{"compound": "Ra2CmRuO6", "space_group": "Fm-3m", "method": "r2SCAN", "magnitude of the Cm spin magnetic moment with spin-orbit coupling [Bohr magnetons]": 6.01, "Ru-site μ_spin magnitude (incl. SOC) [Bohr magnetons]": 1.51, "total spin magnetic moment with spin-orbit coupling [μB per formula unit]": 3.83}